Compound; Space group; Case; Functional; Result; experiment
potassium sodium copper selenide K₃NaCu₄Se₄; P3̄m1; -; optB86b-vdW; "ρ_calc 4.29 g/cm3; E_hull (compound itself excluded from the hull) 23 meV per atom"; -
MgNiInRhO₆; R3; (0001) face, slab: large; RPBE; "O adsorption energy (RPBE) 3.11 eV; ΔE_ads(OOH) at the RPBE level 3.63 eV; relative adsorption energy Ead(O) − Ead(OOH) at the RPBE level -0.52 eV"; -
potassium iridium boride K₅Ir₈B₈; I4/mmm; (001) face; r²SCAN+rVV10; surface formation energy 0.22 J/m2; -
ZnB₂O₄; R3̄; -; r²SCAN+rVV10; mean atomic volume 8.4 Å^3/atom; -
Ti₃W₂C₄N; Pmma; -; r2SCAN; calculated E_gap 0.00 eV; -
BeAlPSe; P3m1; -; r²SCAN+rVV10; mean atomic volume 19.0 Å^3/atom; -
potassium iridium oxide K₂₄Ir₈O₃₃; Fmm2; -; r2SCAN; formation energy -1.37 eV/atom; -
alpha-NbO2; I41/a; -; DD-r²SCANH with spin-orbit coupling; calculated E_gap 1.42 eV; band gap = 0.88 eV